DFT results

PET-OMat-S (machine-learned potential) gives ZrSc2Ir6Co3 [C2/m] a bulk modulus K of 222 GPa.
r2SCAN meta-GGA predicts that Tl5Te2Br [I4/mcm] has an a of 9.125 Å and a cell parameter along the c axis of 13.17 Å.